DFT results

DFT-PBEsol predicts that magnesium mercury zinc telluride (Mg2HgZnTe4) (P3m1) has an electron effective mass of 0.08 m0.
vdW-DF gives Mg2Y2ZnAu3 intermetallic (I4mm) an electronic DOS in a window of about ±0.2 eV centered on the Fermi energy of 0.544 states/eV per atom.